First-principles data

Formula; Space group; System; Functional; Result
CaYAgS3(100) surface; #11; t_film = 7.3 Å; HSE06; calculated VBM–CBM gap 1.64 eV
ordered Ga1.5Al0.5NP; #38; Pb substituting for Al, site fraction 1/4; r²SCAN; energy of substitution 3.50 eV
TiNbGa6; P4/mmm; neutral Nb vacancy, 32-atom cell; HSE12s; electronic density of states near the Fermi level (within about 0.4 eV) 0.225 states/eV per atom
TaWO4(100) surface; #31; t_film = 5.5 Å; HSE06; calculated lowest direct bandgap 0.990 eV
GaAl2PSb2; #44; -; r2SCAN+SOC; me* 0.20 m0
Ag2HgSiSe3Te; #8; S substituting for Se (site 2 of 2), site fraction 1/12; HSE06; energy of substitution -0.09 eV
W2AlGe3; #38; -; PBEsol; B0 189 GPa
ZrSnS4; #12; free-standing 2D crystal, 2L; r2SCAN+rVV10; me* 0.72 m0